trigonal SbBN<sub>2</sub> (P3m1, #156); rev-vdW-DF2; average DOS within approximately ±0.4 eV of the Fermi level 0.194 states/eV per atom
hexagonal WMo<sub>3</sub>C<sub>4</sub> (tungsten molybdenum carbide) (P6<sub>3</sub>/mmc, #194), -1.2% biaxial strain in the (0001) plane; DFT-LDA; average DOS within approximately ±0.4 eV of the Fermi level 0.312 states/eV per atom; strain energy 6.686 meV atom⁻¹; average in-plane normal stress (+ tensile, − compressive) -9.272 GPa
monoclinic HfNbV<sub>2</sub>O<sub>8</sub> (hafnium niobium vanadium oxide) (C2/m, #12), spins ferromagnetic; GGA-PBEsol (remark: doubtful); average DOS within approximately ±0.4 eV of the Fermi level 0.503 states/eV per atom; spin polarisation of the electronic states near the Fermi level 97.54 %
ZrNbN2 (Imma); optB86b-vdW; average DOS within approximately ±0.4 eV of the Fermi level 0.401 states/eV per atom
monoclinic Nb<sub>3</sub>VO<sub>8</sub> (niobium vanadium oxide) (P2/m, #10), -3% biaxial strain in the (001) plane; GGA-PBE; average DOS within approximately ±0.4 eV of the Fermi level 0.445 states/eV per atom; spin polarisation of the electronic states near the Fermi level 34.18 %; maximum atom-resolved spin moment 1.703 Bohr magnetons; strain energy 16.31 meV atom⁻¹; average in-plane normal stress (+ tensile, − compressive) -7.370 GPa
orthorhombic TiRu<sub>3</sub>O<sub>8</sub> (titanium ruthenium oxide) (Immm, #71); revPBE; average DOS within approximately ±0.4 eV of the Fermi level 0.659 states/eV per atom
Pt7Si4 (P-6m2); GGA-PBE; average DOS within approximately ±0.4 eV of the Fermi level 0.398 states/eV per atom
monoclinic VMnNP (Cc, #9), +0.8% biaxial strain in the (001) plane; GGA-PBEsol (remark: doubtful: the average over energy may be far from the value at the Fermi level itself, and can even change the other way); average DOS within approximately ±0.4 eV of the Fermi level 0.787 states/eV per atom
orthorhombic MnPO<sub>4</sub> (Cmcm, #63), -1% biaxial strain in the (001) plane; GGA-PBEsol; average DOS within approximately ±0.4 eV of the Fermi level 0.140 states/eV per atom; spin polarisation of the electronic states near the Fermi level 99.67 %; maximum atom-resolved spin moment 3.616 Bohr magnetons
monoclinic W<sub>3</sub>Mo<sub>2</sub>Si<sub>10</sub> (tungsten molybdenum silicide) (C2/m, #12), +1% uniaxial strain along [001]; GGA-PBEsol; average DOS within approximately ±0.4 eV of the Fermi level 0.125 states/eV per atom; strain energy 1.645 meV atom⁻¹; axial stress under uniaxial loading (tensile positive) 4.128 GPa
orthorhombic TiTaNbN<sub>3</sub> (titanium tantalum niobium nitride) (Pmm2, #25); GGA-PBE; average DOS within approximately ±0.4 eV of the Fermi level 0.433 states/eV per atom
orthorhombic RuIr<sub>2</sub>NbO<sub>8</sub> (ruthenium iridium niobium oxide) (Cmm2, #35), +1.6% uniaxial strain along [001], other dimensions held; vdW-DF-cx; average DOS within approximately ±0.4 eV of the Fermi level 0.448 states/eV per atom; maximum atom-resolved spin moment 0.001 Bohr magnetons